monoclinic C8H15NO6 [P21, no. 4] was studied in r2SCAN+rVV10, where its electron DOS mass m_de equals 9.5 m₀, its CB effective density of states at room temperature equals 7.3e+20 cm^-3, its energy offset of the second conduction band from the first equals 0.00 eV, its hole effective mass m_h* equals 5.0 m₀, its m*_DOS,h equals 11 m₀ and its effective density of states in the valence band at room temperature equals 8.8e+20 cm^-3.